Q: What does r²SCAN+D3(BJ)+SOC give for a Mo substitutional on Ti (8-fold site) in Ti<sub>5</sub>CuSb<sub>3</sub> (space group P6<sub>3</sub>/mcm, no. 193) (sublattice concentration 1/20)?
A: The electronic DOS in a window of about ±0.4 eV centered on the Fermi energy is 0.660 states/eV per atom.

Q: What does DFT-LDA give for Ca substituting for In in rock-salt InSe (space group Fm-3m) (1 in 16)?
A: The electronic DOS in a window of about ±0.4 eV centered on the Fermi energy is 0.426 states/eV per atom.

Q: What does MS0 give for a neutral B-site vacancy (site 1 of 3) in CrB<sub>2</sub> (space group P6<sub>3</sub>/mmc, no. 194) (48-atom host supercell)?
A: The electronic DOS in a window of about ±0.4 eV centered on the Fermi energy is 0.379 states/eV per atom.

Task: estimate the HSEsol result for MgSc<sub>3</sub>Ir<sub>2</sub> (space group P4/mmm, no. 123).
Answer: electronic DOS in a window of about ±0.4 eV centered on the Fermi energy 0.312 states/eV per atom

Q: What does vdW-DF-cx give for neutral interstitial O in CaRhNiSi<sub>2</sub> (space group I-4m2, no. 119) (25-atom host supercell)?
A: The electronic DOS in a window of about ±0.4 eV centered on the Fermi energy is 0.504 states/eV per atom.

Q: What does DFT (PBEsol) give for Zn substituting for Al in AuCu2AlS4 (space group I-42m) (1 in 4)?
A: The electronic DOS in a window of about ±0.4 eV centered on the Fermi energy is 0.593 states/eV per atom.

Q: What does r2SCAN meta-GGA give for a neutral Zr-site vacancy (12-fold site) in Zr<sub>4</sub>PdAg (space group P4/mmm, no. 123) (24-atom host supercell)?
A: The electronic DOS in a window of about ±0.4 eV centered on the Fermi energy is 0.796 states/eV per atom.

Task: estimate the r2SCAN meta-GGA result for Fe<sub>4</sub>Co<sub>7</sub>Pt<sub>3</sub> (space group P4mm, no. 99).
Answer: electronic DOS in a window of about ±0.4 eV centered on the Fermi energy 0.525 states/eV per atom, near-E<sub>F</sub> spin polarization -52.24 % and largest local magnetic moment (spin contribution) 2.953 μB